Calculated properties

Within r2SCAN meta-GGA, ZrTiCu (P4/nmm, #129) is found to have an elastic constant (C11) of 184 GPa, an elastic constant (C12) of 70.8 GPa, an elastic constant (C13) of 105 GPa, an elastic constant (C33) of 173 GPa, an elastic constant (C44) of 62.6 GPa and an elastic constant (C66) of 47.9 GPa.

TiFeRuSi (F-43m, #216) was studied in r2SCAN meta-GGA, where its elastic constant (C11) equals 472 GPa, its elastic constant (C12) equals 145 GPa and its elastic constant (C44) equals 139 GPa.

CBTS (P3121, #152) was studied in r2SCAN meta-GGA, where its elastic constant (C11) equals 94.7 GPa, its elastic constant (C12) equals 38.7 GPa, its elastic constant (C13) equals 41.9 GPa, its elastic constant (C33) equals 96.7 GPa, its elastic constant (C44) equals 28.4 GPa and its elastic constant (C14) equals -0.7 GPa.

NbMoRu (P4/nmm, #129) was studied in r2SCAN meta-GGA, where its elastic constant (C11) equals 406 GPa, its elastic constant (C12) equals 169 GPa, its elastic constant (C13) equals 160 GPa, its elastic constant (C33) equals 360 GPa, its elastic constant (C44) equals 70.1 GPa and its elastic constant (C66) equals 112 GPa.

Within r2SCAN meta-GGA, Sr2Cu4AlSi (P-3m1) is found to have an elastic constant (C11) of 161 GPa, an elastic constant (C12) of 52.7 GPa, an elastic constant (C13) of 17.2 GPa, an elastic constant (C33) of 105 GPa, an elastic constant (C44) of 13.5 GPa and an elastic constant (C14) of -0.8 GPa.

La3Ni2Ge4 (C2/m, #12) was studied in r2SCAN meta-GGA, where its elastic constant (C11) equals 138 GPa, its elastic constant (C12) equals 63.4 GPa, its elastic constant (C13) equals 48.4 GPa, its elastic constant (C22) equals 151 GPa, its elastic constant (C23) equals 64.7 GPa and its elastic constant (C33) equals 145 GPa.

MgPt4Ga2Al (R-3m, #166) was studied in r2SCAN meta-GGA, where its elastic constant (C11) equals 271 GPa, its elastic constant (C12) equals 158 GPa, its elastic constant (C13) equals 110 GPa, its elastic constant (C33) equals 143 GPa, its elastic constant (C44) equals 38.8 GPa and its elastic constant (C14) equals -7.5 GPa.

Within r2SCAN meta-GGA, Ca3ZrPd4 (P4/mmm, #123) is found to have an elastic constant (C11) of 108 GPa, an elastic constant (C12) of 67.5 GPa, an elastic constant (C13) of 47.1 GPa, an elastic constant (C33) of 114 GPa, an elastic constant (C44) of 27.6 GPa and an elastic constant (C66) of 32.7 GPa.

Within r²SCAN+rVV10, CuMnP2S6 (C2, #5) is found to have an elastic constant (C11) of 99.2 GPa, an elastic constant (C12) of 32.4 GPa, an elastic constant (C13) of 5.7 GPa, an elastic constant (C22) of 129 GPa, an elastic constant (C23) of 8.4 GPa and an elastic constant (C33) of 34.6 GPa.

Ti2Se3 (P21/m, #11) was studied in r2SCAN meta-GGA, where its elastic constant (C11) equals 91.3 GPa, its elastic constant (C12) equals 24.6 GPa, its elastic constant (C13) equals 36.1 GPa, its elastic constant (C22) equals 122 GPa, its elastic constant (C23) equals 30.8 GPa and its elastic constant (C33) equals 107 GPa.

Zr3Zn4In2 (C2/m, #12) was studied in r2SCAN meta-GGA, where its elastic constant (C11) equals 206 GPa, its elastic constant (C12) equals 68.3 GPa, its elastic constant (C13) equals 47.0 GPa, its elastic constant (C22) equals 208 GPa, its elastic constant (C23) equals 63.6 GPa and its elastic constant (C33) equals 204 GPa.

Within r2SCAN meta-GGA, Ba2SrRhO6 (C2/m, #12) is found to have an elastic constant (C11) of 175 GPa, an elastic constant (C12) of 64.6 GPa, an elastic constant (C13) of 92.6 GPa, an elastic constant (C22) of 168 GPa, an elastic constant (C23) of 92.9 GPa and an elastic constant (C33) of 145 GPa.

Within r2SCAN meta-GGA, Fe7PtN2 (Fm-3m, #225) is found to have an elastic constant (C11) of 339 GPa, an elastic constant (C12) of 145 GPa and an elastic constant (C44) of 74.0 GPa.

Within r2SCAN meta-GGA, La3Mg7Sn4 (C2/m) is found to have an elastic constant (C46) of 0.4 GPa.

Within r2SCAN meta-GGA, LaY2Mg (Immm, #71) is found to have an elastic constant (C44) of 9.7 GPa, an elastic constant (C55) of 37.1 GPa and an elastic constant (C66) of 34.6 GPa.

NaSb5O8 (P-1, #2) was studied in r2SCAN meta-GGA, where its elastic constant (C44) equals 25.4 GPa, its elastic constant (C55) equals 14.4 GPa, its elastic constant (C66) equals 17.3 GPa, its elastic constant (C14) equals 2.0 GPa, its elastic constant (C15) equals 4.6 GPa and its elastic constant (C16) equals 15.3 GPa.

Within r2SCAN meta-GGA, Ag5F7 (P-1, #2) is found to have an elastic constant (C11) of 74.3 GPa, an elastic constant (C12) of 69.1 GPa, an elastic constant (C13) of 55.9 GPa, an elastic constant (C22) of 81.3 GPa, an elastic constant (C23) of 60.0 GPa and an elastic constant (C33) of 88.3 GPa.

La4Ga3Ge (Pmm2) was studied in r2SCAN meta-GGA, where its elastic constant (C44) equals 26.9 GPa, its elastic constant (C55) equals 21.2 GPa and its elastic constant (C66) equals 50.4 GPa.

Rb2Zn3O4 (C2/c) was studied in r2SCAN meta-GGA, where its elastic constant (C44) equals 36.9 GPa, its elastic constant (C55) equals 26.0 GPa, its elastic constant (C66) equals 34.4 GPa, its elastic constant (C15) equals 1.5 GPa, its elastic constant (C25) equals 1.5 GPa and its elastic constant (C35) equals 1.8 GPa.

Within r2SCAN meta-GGA, MgZrRhZn (F-43m, #216) is found to have an elastic constant (C11) of 161 GPa, an elastic constant (C12) of 104 GPa and an elastic constant (C44) of 60.2 GPa.

Within r²SCAN+U, C-type iron(III) metaphosphate is found to have an elastic constant (C46) of 0.8 GPa.

La5Pb3I (P63/mcm, #193) was studied in r2SCAN meta-GGA, where its elastic constant (C11) equals 100 GPa, its elastic constant (C12) equals 36.9 GPa, its elastic constant (C13) equals 29.3 GPa, its elastic constant (C33) equals 67.2 GPa and its elastic constant (C44) equals 27.9 GPa.

Within r²SCAN+rVV10, C14H11NO2 (P-1, #2) is found to have an elastic constant (C24) of 10.7 GPa, an elastic constant (C25) of 2.2 GPa, an elastic constant (C26) of 1.8 GPa, an elastic constant (C34) of 3.8 GPa, an elastic constant (C35) of 3.2 GPa and an elastic constant (C36) of 4.3 GPa.

Within r2SCAN meta-GGA, Th5Pb3 (P63/mcm, #193) is found to have an elastic constant (C11) of 129 GPa, an elastic constant (C12) of 67.9 GPa, an elastic constant (C13) of 34.6 GPa, an elastic constant (C33) of 139 GPa and an elastic constant (C44) of 27.1 GPa.

Within r2SCAN meta-GGA, Hf2ZrSi (Cmcm, #63) is found to have an elastic constant (C44) of 60.7 GPa, an elastic constant (C55) of 95.2 GPa and an elastic constant (C66) of 66.2 GPa.

Within r2SCAN meta-GGA, BaFeGa3 (Pm-3m, #221) is found to have an elastic constant (C11) of 170 GPa, an elastic constant (C12) of 8.5 GPa and an elastic constant (C44) of 29.1 GPa.

Hf2Ga3Al (Cmmm) was studied in r2SCAN meta-GGA, where its elastic constant (C11) equals 213 GPa, its elastic constant (C12) equals 71.3 GPa, its elastic constant (C13) equals 82.2 GPa, its elastic constant (C22) equals 199 GPa, its elastic constant (C23) equals 62.6 GPa and its elastic constant (C33) equals 199 GPa.

Within r2SCAN meta-GGA, YbMoO4Cl (P-1, #2) is found to have an elastic constant (C45) of 6.2 GPa, an elastic constant (C46) of 2.4 GPa and an elastic constant (C56) of -7.9 GPa.

Within r²SCAN+rVV10, Ag2Sn3Te4 (C2/m) is found to have an elastic constant (C11) of 62.7 GPa, an elastic constant (C12) of 38.8 GPa, an elastic constant (C13) of 23.7 GPa, an elastic constant (C22) of 76.8 GPa, an elastic constant (C23) of 16.1 GPa and an elastic constant (C33) of 52.5 GPa.

ZrNbNiSi2 (C2/m) was studied in r2SCAN meta-GGA, where its elastic constant (C46) equals 8.8 GPa.

Within r2SCAN meta-GGA, SrZr3N4 (P63/mmc, #194) is found to have an elastic constant (C11) of 394 GPa, an elastic constant (C12) of 112 GPa, an elastic constant (C13) of 106 GPa, an elastic constant (C33) of 400 GPa and an elastic constant (C44) of 129 GPa.

Within r²SCAN+U, Cu2FeO4 (Imma, #74) is found to have an elastic constant (C11) of 288 GPa, an elastic constant (C12) of 139 GPa, an elastic constant (C13) of 147 GPa, an elastic constant (C22) of 311 GPa, an elastic constant (C23) of 131 GPa and an elastic constant (C33) of 190 GPa.